We ran rVV10 on HfZrS2Se2 [Pm] (remark: doubtful) and found that its m_e* is 0.62 m_0.
When orthorhombic BaGa2Se4 [Cccm] is calculated with r2SCAN, the m_e* is 0.38 m_0.